Calculated properties

Within DFT (PBEsol), a rocksalt MgO/BeO (001) superlattice (alternating 7 and 1 cation planes, zero stress, space group P21) (remark: not checked against measurements; functionals give different space groups) is found to have a lowest non-acoustic phonon frequency at the gamma point (32-atom cell, LO-TO splitting omitted) of 100 cm⁻¹ and a highest optical phonon frequency at q = 0 (32-atom cell, no non-analytical correction) of 860 cm⁻¹.

Al-doped rutile TiO$_{2}$ with 2 Al replacing Ti and 1 O vacancy per 16 formula units (lowest arrangement found, (101) film strained 50% of the way to the lattice of IrO2, space group P1) was studied in DFT (PBEsol) (remark: not checked against measurements; the rutile cell can't hold a distortion that may lower it; functionals give different space groups; for one orientation of the dopants), where its lowest non-acoustic phonon frequency at the gamma point (47-atom cell, LO-TO splitting omitted) equals 58 cm⁻¹ and its highest optical phonon frequency at q = 0 (47-atom cell, no non-analytical correction) equals 886 cm⁻¹.

the 8-formula-unit anatase TiO$_{2}$ cell containing 1 Mg_Ti and 1 oxygen vacancy (V_O) (stress-free Cm structure, most stable atomic arrangement found) was studied in DFT (PBEsol) (remark: not checked against measurements; the anatase cell is probably only metastable), where its lowest non-acoustic phonon frequency at the gamma point (23-atom cell, LO-TO splitting omitted) equals 50 cm⁻¹ and its highest optical phonon frequency at q = 0 (23-atom cell, no non-analytical correction) equals 910 cm⁻¹.

Within DFT (PBEsol), Y-doped rutile TiO$_{2}$ with 2 Y replacing Ti and 1 O vacancy per 12 formula units (most stable configuration found, stress-free, Pm symmetry) (remark: not checked against measurements; the rutile cell can't hold a distortion that may lower it; its symmetry isn't settled; a negative frequency is imaginary) is found to have a lowest non-acoustic phonon frequency at the gamma point (35-atom cell, LO-TO splitting omitted) of -14 cm⁻¹ and a highest optical phonon frequency at q = 0 (35-atom cell, no non-analytical correction) of 834 cm⁻¹.

perovskite-phase CaHfO$_{3}$ ((001)-oriented film under 0% biaxial strain, Pnma phase) was studied in DFT (PBEsol) (remark: not checked against measurements; functionals give different space groups), where its lowest non-acoustic phonon frequency at the gamma point (20-atom cell, LO-TO splitting omitted) equals 83 cm⁻¹ and its highest optical phonon frequency at q = 0 (20-atom cell, no non-analytical correction) equals 791 cm⁻¹.

Ga-doped rutile TiO$_{2}$ with 1 Ga replacing Ti and 1 interstitial Li per 8 formula units (lowest-energy configuration found, relaxed to zero stress, space group P-1) was studied in DFT (PBEsol) (remark: not checked against measurements), where its lowest non-acoustic phonon frequency at the gamma point (25-atom cell, LO-TO splitting omitted) equals 20 cm⁻¹ and its highest optical phonon frequency at q = 0 (25-atom cell, no non-analytical correction) equals 800 cm⁻¹.

Within DFT (PBEsol), rutile TiO2 with 2 Ga for Ti and 2 Ta for Ti in 8 formula units (lowest arrangement found, stress-free, space group Cm) (remark: not checked against measurements) is found to have a lowest non-acoustic phonon frequency at the gamma point (24-atom cell, LO-TO splitting omitted) of 27 cm⁻¹ and a highest optical phonon frequency at q = 0 (24-atom cell, no non-analytical correction) of 849 cm⁻¹.

anatase TiO2 with 2 Al for Ti and 2 Sb for Ti in 8 formula units (lowest arrangement found, stress-free, space group C2/m) was studied in DFT (PBEsol) (remark: not checked against measurements), where its lowest non-acoustic phonon frequency at the gamma point (24-atom cell, LO-TO splitting omitted) equals 73 cm⁻¹ and its highest optical phonon frequency at q = 0 (24-atom cell, no non-analytical correction) equals 834 cm⁻¹.

Within DFT (PBEsol), perovskite CaTiO$_{3}$:Al,Ta (1 Al_Ti + 1 Ta_Ti per 8 f.u.) (lowest-energy configuration found, relaxed to zero stress, space group P-1) (remark: not checked against measurements) is found to have a lowest non-acoustic phonon frequency at the gamma point (40-atom cell, LO-TO splitting omitted) of 50 cm⁻¹ and a highest optical phonon frequency at q = 0 (40-atom cell, no non-analytical correction) of 841 cm⁻¹.

Within DFT (PBEsol), (Sc, W) co-doped anatase TiO$_{2}$ (2 Sc_Ti + 1 W_Ti in 16 f.u.) (relaxed to zero stress, lowest-energy configuration sampled, SG C2) (remark: not checked against measurements; functionals give different space groups) is found to have a lowest non-acoustic phonon frequency at the gamma point (48-atom cell, LO-TO splitting omitted) of 38 cm⁻¹ and a highest optical phonon frequency at q = 0 (48-atom cell, no non-analytical correction) of 888 cm⁻¹.

the Ruddlesden-Popper form of Ba$_{2}$SnO$_{4}$ (fully relaxed, space group I4/mmm) was studied in DFT (PBEsol) (remark: not checked against measurements), where its lowest non-acoustic phonon frequency at the gamma point (28-atom cell, LO-TO splitting omitted) equals 49 cm⁻¹ and its highest optical phonon frequency at q = 0 (28-atom cell, no non-analytical correction) equals 697 cm⁻¹.

Within DFT (PBEsol), Ruddlesden-Popper Ca3Zr2O7 ((001) film at -2% biaxial strain, space group Cmc21) (remark: not checked against measurements) is found to have a lowest non-acoustic phonon frequency at the gamma point (24-atom cell, LO-TO splitting omitted) of 79 cm⁻¹ and a highest optical phonon frequency at q = 0 (24-atom cell, no non-analytical correction) of 777 cm⁻¹.

perovskite KNbO3 ((001) film at +3% biaxial strain, space group Amm2) was studied in DFT (PBEsol) (remark: not checked against measurements), where its lowest non-acoustic phonon frequency at the gamma point (20-atom cell, LO-TO splitting omitted) equals 104 cm⁻¹ and its highest optical phonon frequency at q = 0 (20-atom cell, no non-analytical correction) equals 874 cm⁻¹.

Within DFT (PBEsol), perovskite SrTiO3 with 4 Ba for Sr in 8 formula units (one quasi-random cell, (001) film clamped to the lattice of LaNiO3, space group P42mc) (remark: not checked against measurements; functionals give different forms of the perovskite cell; for one orientation of the dopants) is found to have a lowest non-acoustic phonon frequency at the gamma point (40-atom cell, LO-TO splitting omitted) of 76 cm⁻¹ and a highest optical phonon frequency at q = 0 (40-atom cell, no non-analytical correction) of 835 cm⁻¹.

perovskite (SrTiO$_{3}$)_4 containing 1 substitutional Hf at Ti positions (epitaxial (001) film, +1% in-plane biaxial strain, P1 symmetry) was studied in DFT (PBEsol) (remark: not checked against measurements; for one orientation of the dopants), where its lowest non-acoustic phonon frequency at the gamma point (20-atom cell, LO-TO splitting omitted) equals 48 cm⁻¹ and its highest optical phonon frequency at q = 0 (20-atom cell, no non-analytical correction) equals 820 cm⁻¹.

rutile TiO2 with 1 Bi for Ti and 1 Ta for Ti in 8 formula units (lowest arrangement found, stress-free, space group Cm) was studied in DFT (PBEsol) (remark: not checked against measurements), where its lowest non-acoustic phonon frequency at the gamma point (24-atom cell, LO-TO splitting omitted) equals 50 cm⁻¹ and its highest optical phonon frequency at q = 0 (24-atom cell, no non-analytical correction) equals 811 cm⁻¹.

Within DFT (PBEsol), TiO$_{2}$ (rutile phase, 8-f.u. supercell, 1 Ti replaced with Si) ((110)-oriented film, in-plane lattice constants fixed to those of MoO$_{2}$, space group Cm (No. 8)) (remark: not checked against measurements; for one orientation of the dopants) is found to have a lowest non-acoustic phonon frequency at the gamma point (24-atom cell, LO-TO splitting omitted) of 25 cm⁻¹ and a highest optical phonon frequency at q = 0 (24-atom cell, no non-analytical correction) of 826 cm⁻¹.

Dy-doped rutile TiO$_{2}$ with 2 Dy replacing Ti and 1 O vacancy per 12 formula units (relaxed to zero stress, lowest-energy configuration sampled, SG P1) was studied in DFT (PBEsol) (remark: not checked against measurements; the rutile cell is partly reconstructed; the rutile cell can't hold a distortion that may lower it), where its lowest non-acoustic phonon frequency at the gamma point (35-atom cell, LO-TO splitting omitted) equals 40 cm⁻¹ and its highest optical phonon frequency at q = 0 (35-atom cell, no non-analytical correction) equals 830 cm⁻¹.

Within DFT (PBEsol), perovskite-phase SrTiO$_{3}$ (coherent (001) epitaxy on CaRuO$_{3}$, no misfit relaxation, film symmetry I4cm) (remark: not checked against measurements) is found to have a lowest non-acoustic phonon frequency at the gamma point (20-atom cell, LO-TO splitting omitted) of 90 cm⁻¹ and a highest optical phonon frequency at q = 0 (20-atom cell, no non-analytical correction) of 838 cm⁻¹.

perovskite BaTiO3 with 1 Hf for Ti in 8 formula units (stress-free, space group R3m) was studied in DFT (PBEsol) (remark: not checked against measurements), where its lowest non-acoustic phonon frequency at the gamma point (40-atom cell, LO-TO splitting omitted) equals 94 cm⁻¹ and its highest optical phonon frequency at q = 0 (40-atom cell, no non-analytical correction) equals 793 cm⁻¹.

the Ruddlesden-Popper form of Sr$_{4}$Ti$_{3}$O$_{10}$ ((001) film at +0.5% biaxial strain, space group Cmc21) was studied in DFT (PBEsol) (remark: not checked against measurements; its symmetry isn't settled), where its lowest non-acoustic phonon frequency at the gamma point (34-atom cell, LO-TO splitting omitted) equals 6 cm⁻¹ and its highest optical phonon frequency at q = 0 (34-atom cell, no non-analytical correction) equals 810 cm⁻¹.

(Sc, Ta) co-doped anatase TiO$_{2}$ (1 Sc_Ti + 1 Ta_Ti in 16 f.u.) (lowest-energy config. found, stress = 0, s.g. Pmm2) was studied in DFT (PBEsol) (remark: not checked against measurements), where its lowest non-acoustic phonon frequency at the gamma point (48-atom cell, LO-TO splitting omitted) equals 52 cm⁻¹ and its highest optical phonon frequency at q = 0 (48-atom cell, no non-analytical correction) equals 870 cm⁻¹.

Within DFT (PBEsol), a rutile-based superlattice of TiO$_{2}$ and ZrO$_{2}$ layered parallel to the (101) plane (alternating 2 and 1 cation layers, stress-free, space group P21/c) (remark: not checked against measurements; the rutile cell can't hold a distortion that may lower it) is found to have a lowest non-acoustic phonon frequency at the gamma point (36-atom cell, LO-TO splitting omitted) of 58 cm⁻¹ and a highest optical phonon frequency at q = 0 (36-atom cell, no non-analytical correction) of 787 cm⁻¹.

Within DFT (PBEsol), the Ruddlesden-Popper form of Sr$_{2}$TiO$_{4}$ (coherently strained (001) film, biaxial ε$_{∥}$ = -0.5%, I4/mmm symmetry) (remark: not checked against measurements) is found to have a lowest non-acoustic phonon frequency at the gamma point (28-atom cell, LO-TO splitting omitted) of 71 cm⁻¹ and a highest optical phonon frequency at q = 0 (28-atom cell, no non-analytical correction) of 829 cm⁻¹.